| compound | symmetry | case | method | remark | formation energy E_f [eV] |
|---|---|---|---|---|---|
| AgBiP2Se6 | - | P_Se× center (3-fold site) in a sheet, 30 atoms per supercell, pure elements as reference | DFT (r2SCAN) | doubtful: it includes the strain energy of another functional's geometry | 1.3 |
| B2NP | P3m1 | V_B× center (4-fold site), 36 atoms per supercell, pure elements as reference | DFT (PBE) | doubtful: it includes the strain energy of another functional's geometry | 0.5 |